Calculated properties

formula; symmetry; case; functional; remark; result
gaseous BMeBr2; -; name: dibromo(methyl)borane; binary-encounter-Bethe (BEB) theory on G0W0 levels//ωB97X-D3(BJ); not checked against measurements; "total electron-impact ionization cross section at 12 eV 0.477 Å²; total electron-impact ionization cross section at 15 eV 2.31 Å²; total electron-impact ionization cross section at 20 eV 5.71 Å²; total electron-impact ionization cross section at 30 eV 10.0 Å²; total electron-impact ionization cross section at 50 eV 13.0 Å²; total electron-impact ionization cross section at 70 eV 13.3 Å²"
amorphous In-Ga-Zn oxide (In:Ga:Zn = 1:1:4); -; "Ga atom (bonded to 4 O; 3.80 Å from the defect) at an O vacancy holding one H (charge -1; as H on metal; the missing O was bonded to 1 In and 2 Zn; nearest metals Zn at 1.6 Å, Zn at 1.8 Å, In at 1.8 Å, In at 2.8 Å and Zn at 2.8 Å)"; DFT (r2SCAN); "such values missed their lab check; a learned potential made the glass; metals trap two of the electrons, and in HSE06 such forms are almost never as stable as charge +1"; "quadrupole coupling C_Q of ⁷¹Ga 15.3 MHz; field-gradient asymmetry η 0.70"
amorphous 2:3:1 indium-gallium-zinc oxide; -; "O atom (bonded to 1 In, 1 Ga and 1 Zn; 3.28 Å from the defect) at an O vacancy with one H 3.9 Å away (charge -1; as H on metal; the missing O was bonded to 1 In, 2 Ga and 1 Zn; the metals nearest to the vacant site are Zn at 1.5 Å, Ga at 1.8 Å, Ga at 2.1 Å, Zn at 2.6 Å and In at 3.6 Å)"; HSE06 on r2SCAN geometries; "such values missed their lab check; a learned potential made the glass; metals trap two of the electrons, and in HSE06 such forms are almost never as stable as charge +1"; quadrupole coupling C_Q of ¹⁷O 5.71 MHz
GaN(101̄0) (clean surface); -; "surface Ga atom (bonded to 3 N, and to F of the adsorbate; 0.1 Å below the adsorbate-free surface's top heavy atom) beside intact adsorbed MoF6, at a coverage of 1.01/nm²"; HSE06 ΔSCF on r2SCAN+rVV10 geometries; its lab check passed, but had no case like this; core-level Ga 2p3/2 binding-energy shift (relative to the substrate's own line) 0.53 eV
(001)-oriented polar orthorhombic Hf₀.₅Zr₀.₅O₂ (space group Pca2_1) between short-circuited nitrogen-terminated TiN(111) electrodes; -; 8 cation planes thick, ordered alloy, rock-salt TiN strained to fit the film, abrupt single-domain model, polarization counted from cubic fluorite, with 1/2 O added and 1/2 H added for each outermost cation at its top interface, polarized toward the top interface; r2SCAN+rVV10; "not checked against measurements; an electrode reconstructed"; out-of-plane electric field in the film (negative if it opposes the polarization) 1.4 MV/cm
HCN* → CN* + H* step on Al-terminated D0₂₃-ZrAl₃(110); -; -; RPBE//rev-vdW-DF2; -; "activation barrier from the adsorbed reactant 1.10 eV; energy of the transition state relative to the gas-phase reactant -0.02 eV"
monoclinic ZrO₂; P2₁/c, no. 14; (La_Zr + N_O) complex, charge -1, spin 1/2, on the O site with 4 Zr at a mean 2.21 Å, about C1 symmetry, nucleus: Zr with 6 O at 2.06 to 2.26 Å and 1 N at 2.28 Å, 2.28 Å from the atom with the most spin; r2SCAN on HSE06 geometries; "this charge is never the stable one; the isotropic part lacks core polarization; in a test radical the isotropic part was over 25% off the all-electron value"; axial ⁹¹Zr hyperfine coupling b (A∥ = a + 2b) 0.83 MHz
monoclinic HfO2; P21/c; In on Hf's site next to N on O's site, charge +3, spin 1/2, on the O site with 3 Hf at a mean 2.08 Å, about C1 symmetry, nucleus: Hf with 7 O at 2.02 to 2.24 Å and 1 N at 2.58 Å, 2.58 Å from the atom with the most spin; hybrid DFT (HSE06); the isotropic part lacks core polarization; "principal ¹⁷⁷Hf hyperfine value (smallest in size) 13.4 MHz; principal ¹⁷⁷Hf hyperfine value (middle in size) 14.3 MHz; principal ¹⁷⁷Hf hyperfine value (largest in size) 17.0 MHz"
SiHI₂ on Co/Si-terminated CoSi(100) with 1.3 iPr-amd nm⁻² preadsorbed; -; 1.56 nm² cell, iPr-amd: N,N'-diisopropylacetamidinate; rev-vdW-DF2; a bond is so stretched that an adsorbate may be little more than its pieces; "net Bader charge on the adsorbate -0.48 e; work function change on adsorption 0.37 eV; highest harmonic wavenumber of the adsorbate 1701 cm-1"
monoclinic Ga₂O₃; -; (C_O + V_O) complex, 4-fold Ga-coordinated O site (mean distance 2.01 Å) and 3-fold Ga-coordinated O site (mean distance 1.87 Å), total magnetic moment 1 μB for q = +3 and 0 μB for q = +2; HSE06 + one-dimensional multiphonon theory; "one charge is never the lowest (negative U); the pair isn't bound at some charges; other routes probably dominate; depends on where the coupling is taken; such values missed their lab check badly, and real capture can be far faster"; "direct multiphonon capture cross-section at 300 K (electron capture at charge +3) 1e-20 cm²; direct multiphonon capture cross-section at 150 K (electron capture at charge +3) 1.1e-21 cm²; direct multiphonon capture cross-section at 450 K (electron capture at charge +3) 1e-19 cm²; direct multiphonon capture coefficient at 300 K (electron capture at charge +3) 2.3e-13 cm³/s; activation energy of the capture cross-section near 300 K (electron capture at charge +3) 0.13 eV"
cation-terminated In₀.₅Ga₀.₅As(001)/Al₂O₃ heterostructure; -; "O atom (bonded to 3 Al at 1.75 to 1.87 Å; 2.9 Å from the defect's centre; 2.8 Å into the amorphous Al2O3 from the interface) at an O vacancy (charge +2; 0.8 Å into the amorphous Al2O3 from the interface) in a stack"; hybrid DFT (HSE06); "one small model of the interface; the alloy is an ordered stand-in; atoms move off their sites"; intrinsic-atomic-orbital (IAO) charge of O (ground state) -0.88 e
BN; -; recoiling B atom, hexagonal BN structure, atom with 3 N neighbours, 192 atoms at 0 K, lattice from r2SCAN+rVV10, recoil direction [0.82 0.18 -1 0.92] (69° from a bond), passing 0.7 Å from the B atom 4.3 Å along the path, one run with a 35.7 eV recoil; PBEsol on r2SCAN geometries; not checked against measurements; potential energy over the perfect crystal's (at the trajectory's highest frame) 26.59 eV
amorphous 1:2:1 indium-gallium-zinc oxide; -; "In atom (bonded to 6 O; 2.64 Å from the defect) at an O vacancy holding two H (charge +2; as one H on metal and a hydroxyl; the missing O was bonded to 1 In, 1 Ga and 1 Zn; nearest metals Zn at 1.9 Å, Ga at 2.1 Å, In at 2.9 Å, Ga at 3.3 Å and Ga at 3.3 Å)"; DFT (r2SCAN); "such values missed their lab check, which had only other elements; a learned potential made the glass"; "quadrupole coupling C_Q of ¹¹⁵In 207 MHz; field-gradient asymmetry η 0.86"
SiH2CH3 adsorbed on Si-terminated IrSi(011) (axes b < a < c) precovered with 5.1 F per nm²; -; 1.57 nm² cell; r2SCAN+rVV10//rev-vdW-DF2; the same calculation in rev-vdW-DF2 missed its lab check on clean surfaces; "formation energy (against CH4(g), SiH4(g) and H2(g)) -1.76 eV; change in adsorption energy from the clean surface (positive if weaker) -0.18 eV"
O-vacancy–S complex near the SiO₂/Si₀.₅Ge₀.₅(001) interface (Si₀.₅Ge₀.₅ strained to Si); -; d_int = 0.3 Å (in Si₀.₅Ge₀.₅, from interface #1); hybrid DFT (HSE06); one site in one model; "net spin moment (charge state 0) 0.00 μB; length of the S atom's shortest bond, to Si (charge state 0) 2.121 Å; intrinsic atomic orbital (IAO) charge of the S atom (charge state 0) -0.37 e"
gas-phase oxidative addition Rh(hfac)(CO)2 + N2H4 → Rh(hfac)(NH2)2(CO)2; -; hfac: hexafluoroacetylacetonate; ωB97M-V//ωB97X-D3(BJ); "this method missed its lab check on activation energies; spin-contaminated"; activation enthalpy at 298 K (from separated reactants, singlet path) 197.4 kJ/mol
surface reaction Al(CH₃)₂Cl* → Al(CH₃)₂* + Cl* on aluminum-terminated Al₃Ti(110) precovered with 3.6 CH₃CH(CH₃)O/nm²; -; A = 1.4 nm²; harmonic transition-state theory on rev-vdW-DF2; "this method missed its lab check on clean surfaces' barriers; the saddle has no imaginary mode on a rigid slab; the layer rearranges into a higher form than its reference, and a lower one may exist; any barrier to entering the layer is left out; may be too fast, as any rise to the separated fragments isn't counted"; log10 of the reaction probability per collision from the gas (300 °C, if the layer doesn't block it) -3.2
4H-SiC; P63mc; Os on Si's site, 4H polytype, charge +2, spin 1, on the quasi-cubic site of Si, about C3v symmetry, nucleus: C with 4 Si at 1.88 to 1.89 Å, 4.8 Å from the atom with the most spin, mean of 3 alike; DD-PBE0 on HSE06 geometries; -; "isotropic ¹³C hyperfine coupling a 1.40 MHz; axial ¹³C hyperfine coupling b (A∥ = a + 2b) 0.63 MHz; net spin on the atom (in its Voronoi cell) 0.009 electrons"
orthorhombic Sb2Se3; Pnma; S on Se's site, on the 4c site with 3 Sb neighbours at a mean 2.76 Å; r2SCAN+rVV10 with HSE06 band edges; "a charge may not be stable; a further charge may be stable"; "highest stable charge 2 e; lowest stable charge 0.00 e"
reaction Rh(C2H4)2(acac)* → Rh(CH3C(O)CHC(CH2)O)(C2H4)2* + H* on Rh(111) precovered with 10.2 Si per nm²; -; 1.57 nm² cell, acac: acetylacetonate; harmonic transition-state theory on rev-vdW-DF2; "this method missed its lab check on clean surfaces' barriers; the surface itself rearranges; a bond is so stretched that an adsorbate may be little more than its pieces; an adsorbed state may be short-lived; may be too fast, as any rise to the separated fragments isn't counted"; "log10 of the forward rate constant in s⁻¹ (200 °C) 2.6; log10 of the forward rate constant in s⁻¹ (300 °C) 4.4; log10 of the forward rate constant in s⁻¹ (400 °C) 5.7"
(100) face of TiN with no adsorbed species; -; one impact of a neutral 5 eV H atom, 0 K slab, normal-incidence trajectory whose line lies 1.08 Å from N at the top and 1.12 Å from Ti 0.2 Å under the top, taken at the projectile's force maximum; RPBE on r2SCAN geometries; "not checked against measurements; one trajectory, not a mean; leaves out the loss to the electrons, which may be larger"; potential energy (relative to the slab at rest and the projectile far away) 4.11 eV
bilayer of ZrSSe (S-Zr-Se from the bottom) in AbC CbA stacking; -; site order: bottom to top, uppercase = anion; rev-vdW-DF2; not checked against measurements; electrostatic potential step (vacuum above minus below) -130.1 mV
low quartz (SiO₂); -; (Sn_Si + Oᵢ) complex, global-minimum configuration found for each charge state; hybrid DFT (HSE06); "the supercell may bias an open shell's anisotropy; not checked against measurements"; "lowest principal value of the elastic dipole (positive if it expands the crystal) (charge +1, Fermi level at the valence band top) -1.6 eV; middle principal value of the elastic dipole (positive if it expands the crystal) (charge +1, Fermi level at the valence band top) 3.2 eV; highest principal value of the elastic dipole (positive if it expands the crystal) (charge +1, Fermi level at the valence band top) 12.0 eV"
amorphous In-Ga-Zn oxide (In:Ga:Zn = 1:3:6); -; "O vacancy with one H 4.0 Å away (charge 0; as H on metal; the missing O was bonded to 1 Ga and 3 Zn; the metals nearest to the vacant site are Zn at 1.6 Å, Zn at 1.7 Å, Zn at 1.8 Å, Zn at 3.5 Å and Zn at 3.5 Å)"; DFT (r2SCAN); "not checked against measurements; a learned potential made the glass; this form is never the stable one in HSE06"; "standard deviation of the whole ESR pattern from In, Ga and H hyperfine splittings 5.8 mT; standard deviation of the whole ESR pattern from In, Ga and H hyperfine splittings (without the nucleus that adds most) 2.6 mT; participation ratio of the spin (as a share of a cell of about 150 atoms) 0.047"